Q: What does DFT (r2SCAN) give for germanium-doped β-Ga₂O₃ (C2/m) at a doping level of 9.5×10²⁰ cm⁻³ (2.5% of the gallium sites) (periodic array of neutral dopants, site beside 4 O, at the undoped r2SCAN lattice, site symmetry m, no spin-orbit coupling) (remark: not checked against measurements; another form is close in energy, and other methods may prefer it)?
A: The E_F − E_C is 1.035 eV.

Task: estimate the TASK on r2SCAN geometries result for hexagonal ZnO (P63mc) with In substituting for 6.25% of the Zn atoms (2.6×10²¹ cm⁻³) (periodic array of neutral dopants, at the undoped r2SCAN lattice, no spin-orbit coupling) (remark: not checked against measurements).
Answer: Fermi energy above the conduction band edge for jellium doping of the pure host to the same electron density 1.741 eV

Q: What does LAK on r2SCAN geometries give for hexagonal ZnO (P63mc) with I substituting for 2.78% of the O atoms (1.2×10²¹ cm⁻³) (periodic array of neutral dopants, at the undoped r2SCAN lattice, no spin-orbit coupling) (remark: not checked against measurements)?
A: The E_F − E_C is 1.171 eV.

Q: What does DFT (r2SCAN) give for SiGe (F-43m) at 6.25% P occupancy of the Ge site (1.5×10²¹ P atoms per cm³) (ordered alloy, periodic array of neutral dopants, at the undoped r2SCAN lattice, no spin-orbit coupling) (remark: not checked against measurements; the sampled k-points may miss some valleys)?
A: The Fermi energy above the conduction band edge for jellium doping of the pure host to the same electron density is 0.361 eV.

Task: estimate the LAK on r2SCAN geometries result for 3C-SiC (F-43m) with N on 0.926% of the C sites (4.5×10²⁰ cm⁻³) (periodic array of neutral dopants, at the undoped r2SCAN lattice, no spin-orbit coupling) (remark: not checked against measurements).
Answer: E_F − E_C 0.285 eV

Q: What does HSE06 on r2SCAN geometries give for heavily doped SiGe (F-43m) with 3.7% substitution of Ge by Bi ([Bi] = 8.7×10²⁰ cm⁻³) (ordered alloy, periodic array of neutral dopants, at the undoped r2SCAN lattice, no spin-orbit coupling) (remark: not checked against measurements)?
A: The Fermi level relative to the conduction band minimum in the rigid-band model of the undoped host with the same number of electrons is 0.269 eV and the DOS(E_F) of the pristine host under equivalent rigid-band electron doping is 5.2e+21 per eV per cm³.

Task: estimate the DFT (r2SCAN) result for Si₃Ge (P-4m2) doped with bismuth to 2.5×10²⁰ cm⁻³ (0.694% of the silicon sites) (ordered alloy, periodic array of neutral dopants, site beside 2 Si and 2 Ge, at the undoped r2SCAN lattice, site symmetry mm2, no spin-orbit coupling) (remark: not checked against measurements; another form is close in energy, and other methods may prefer it; the sampled k-points may miss some valleys).
Answer: E_F − E_C 0.248 eV

Task: estimate the TASK on r2SCAN geometries result for SiGe (F-43m) at 6.25% Sb occupancy of the Si site (1.5×10²¹ Sb atoms per cm³) (ordered alloy, periodic array of neutral dopants, at the undoped r2SCAN lattice, no spin-orbit coupling) (remark: not checked against measurements).
Answer: Fermi level relative to the conduction band minimum in the rigid-band model of the undoped host with the same number of electrons 0.369 eV and DOS(E_F) of the pristine host under equivalent rigid-band electron doping 6.4e+21 per eV per cm³

Q: What does LAK on r2SCAN geometries give for heavily doped InAs (F-43m) with 3.12% substitution of As by Se ([Se] = 5.6×10²⁰ cm⁻³) (periodic array of neutral dopants, at the undoped r2SCAN+rVV10 lattice, no spin-orbit coupling) (remark: not checked against measurements)?
A: The Fermi level relative to the conduction band minimum in the rigid-band model of the undoped host with the same number of electrons is 1.183 eV and the DOS(E_F) of the pristine host under equivalent rigid-band electron doping is 3.2e+21 per eV per cm³.

Q: What does LAK on r2SCAN geometries give for InGaZnO₄:Al (R3m, 11.1% substitution on the Zn site, [Al] = 1.4×10²¹ cm⁻³) (crystal with Ga and Zn in separate layers, periodic array of neutral dopants, at the undoped r2SCAN lattice, no spin-orbit coupling) (remark: not checked against measurements)?
A: The E_F − E_C is 1.298 eV.

Task: estimate the DFT (r2SCAN) result for bulk Ge (Fd-3m) containing P_Ge defects at a site fraction of 1.85% (8.1×10²⁰ cm⁻³) (periodic array of neutral dopants, at the undoped r2SCAN lattice, no spin-orbit coupling, conduction band edge taken at L) (remark: not checked against measurements; the sampled k-points may miss some valleys).
Answer: Fermi energy above the conduction band edge for jellium doping of the pure host to the same electron density 0.432 eV

Task: estimate the DFT (r2SCAN) result for 4H-SiC (P63mc) with P on 1.56% of the Si sites (7.6×10²⁰ cm⁻³) (periodic array of neutral dopants, site beside 4 C (quasi-cubic), at the undoped r2SCAN lattice, site symmetry 3m, no spin-orbit coupling) (remark: not checked against measurements; another form is close in energy, and other methods may prefer it).
Answer: Fermi level relative to the conduction band minimum in the rigid-band model of the undoped host with the same number of electrons 0.290 eV and DOS(E_F) of the pristine host under equivalent rigid-band electron doping 5.7e+21 per eV per cm³

Task: estimate the DFT (r2SCAN) result for InGaZnO₄ (space group R3m) with 6.25% Zr substitution on the In sublattice (7.7×10²⁰ cm⁻³) (crystal with Ga and Zn in separate layers, periodic array of neutral dopants, at the undoped r2SCAN lattice, no spin-orbit coupling) (remark: not checked against measurements).
Answer: E_F − E_C 0.976 eV

Q: What does HSE06 on r2SCAN geometries give for 1.5×10²¹ cm⁻³ As-doped Si₃Ge (P-4m2 host, Ge-site dopant fraction 12.5%) (ordered alloy, periodic array of neutral dopants, at the undoped r2SCAN lattice, no spin-orbit coupling) (remark: not checked against measurements)?
A: The Fermi level relative to the conduction band minimum in the rigid-band model of the undoped host with the same number of electrons is 0.540 eV and the DOS(E_F) of the pristine host under equivalent rigid-band electron doping is 6.8e+21 per eV per cm³.

Task: estimate the DFT (r2SCAN) result for P6_3mc ZnO with a substitutional Mo_Zn concentration of 8.8×10²⁰ cm⁻³ (2.08% of Zn sites) (periodic array of neutral dopants, at the undoped r2SCAN lattice, no spin-orbit coupling) (remark: not checked against measurements).
Answer: Fermi energy above the conduction band edge for jellium doping of the pure host to the same electron density 1.481 eV

Task: estimate the DFT (r2SCAN) result for hexagonal ZnO (P63mc) with Lu substituting for 2.78% of the Zn atoms (1.2×10²¹ cm⁻³) (periodic array of neutral dopants, at the undoped r2SCAN lattice, no spin-orbit coupling) (remark: not checked against measurements).
Answer: Fermi level relative to the conduction band minimum in the rigid-band model of the undoped host with the same number of electrons 1.216 eV and DOS(E_F) of the pristine host under equivalent rigid-band electron doping 2e+21 per eV per cm³